Calculated properties

compound & symmetry & method & result \\
\hline
CaAl2Si2-type Mg$_{2}$BaAs$_{2}$ & P-3m1, #164 & r²SCAN+rVV10 & Debye mean of the sound speeds 3.30 km/s; highest sound speed in any direction 5.23 km/s; lowest sound speed in any direction 2.69 km/s; acoustic impedance of a polycrystal 20.5 MRayl; least lattice thermal conductivity at 300 K by Cahill's model 0.63 W/(m K) \\
rhombohedral Mn$_{3}$Cd$_{2}$O$_{8}$ & R-3m, #166 & DFT-HSE06 & calculated band gap 3.10 eV \\